According to r2SCAN+rVV10, MoO2Br2 (Fmm2) has a computed minimum direct energy gap of 1.71 eV.
According to DFT-HSE06, SrCa(O2)2 (#88) has a computed minimum direct energy gap of 5.36 eV, a density ρ of 3.84 g cm⁻³ and an E_compound − E_competing phases of 42 meV per atom.